## ordered Mg0.25Cd0.75Te (space group Amm2, No. 38), (124) facet
r²SCAN+rVV10 results
surface energy γ: 0.4 J/m2

## aphthitalite (K3NaS2O8)
r²SCAN+rVV10 results
shear elastic modulus: 26 GPa
modulus of elasticity in tension: 65 GPa